Calculated properties

When chalcopyrite ZnGeAs2 (space group I-42d) (temperature: 600, bands: hse06, carriers: electrons, doping: 19) is calculated with r2SCAN's bands fitted to HSE06's (with spin-orbit coupling), the band gap of the bands used, in HSE06 with spin-orbit coupling is 0.91 eV.
We ran Boltzmann equation in r2SCAN on Zn5Te4Se (space group I-4) (temperature: 300) and found that its mean lattice thermal conductivity at 300 K by the Boltzmann equation in r2SCAN is 11.44 W/(m K), its lattice thermal conductivity in r2SCAN at 300 K in the worst direction is 11.2 W/(m K), its ratio of the best direction's lattice thermal conductivity to the worst's at 300 K by the Boltzmann equation in r2SCAN is 1.03, its mean width of the phonons, as a share of their frequency, at 300 K by the Boltzmann equation in r2SCAN is 0.88 % and its share of the lattice thermal conductivity that is tunnelling between modes at 300 K by the Boltzmann equation in r2SCAN is 1.11 %.
When monoclinic LuAM (element: O, site: O4) is calculated with the Bethe-Salpeter equation for an X-ray absorption spectrum (on r2SCAN's bands) (remark: at one of O's 9 sites), the cross-section at the first peak of the O K edge by the Bethe-Salpeter equation is 2.16 Mb.
We ran r2SCANh on Ca3Al2Si3O12 (space group Ia-3d) (remark: without LO-TO splitting) and found that its highest zone-center phonon is 1022 cm-1.
We ran r²SCAN on Sr2Zn(OH)6 (strontium hexahydroxozincate) (space group P21/c) and found that its electronic permittivity by r2SCAN is 2.98.
We ran r²SCAN on Mg3SeS2 (space group Cc) and found that its lattice thermal conductivity along a at 300 K by the Boltzmann equation in r2SCAN is 14.26 W/(m K), its lattice thermal conductivity along b at 300 K by the Boltzmann equation in r2SCAN is 12.11 W/(m K), its lattice thermal conductivity along c at 300 K by the Boltzmann equation in r2SCAN is 14.37 W/(m K), its free path beyond which half of the heat is carried at 300 K by the Boltzmann equation in r2SCAN is 103.9 nm, its mean lattice thermal conductivity with one isotope of each element at 300 K by the Boltzmann equation in r2SCAN is 14.08 W/(m K) and its share of the heat-carrying phonons' scattering that is by four-phonon collisions at 300 K by the Boltzmann equation in r2SCAN is 8.3 %.
We ran Boltzmann equation in r2SCAN+rVV10, with As's mass set to 121.8 on Al2BiAs (space group I-42d) (temperature: 300, mass of: As, mass: 121.8) and found that its mean lattice thermal conductivity at 300 K by the Boltzmann equation in r2SCAN, with one element's mass changed is 20.59 W/(m K), its lattice thermal conductivity in its best direction at 300 K by the Boltzmann equation in r2SCAN, with one element's mass changed is 21.56 W/(m K), its lattice thermal conductivity in its worst direction at 300 K by the Boltzmann equation in r2SCAN, with one element's mass changed is 18.66 W/(m K), its ratio of the best direction's lattice thermal conductivity to the worst's at 300 K by the Boltzmann equation in r2SCAN, with one element's mass changed is 1.16, its mean lattice thermal conductivity with one isotope of each element at 300 K by the Boltzmann equation in r2SCAN, with one element's mass changed is 20.59 W/(m K) and its mean width of the phonons, as a share of their frequency, at 300 K by the Boltzmann equation in r2SCAN, with one element's mass changed is 0.28 %.
We ran r2SCAN+U on 9R-barium manganite (space group R-3m) and found that its shear modulus is 68 GPa and its Young's modulus is 170 GPa.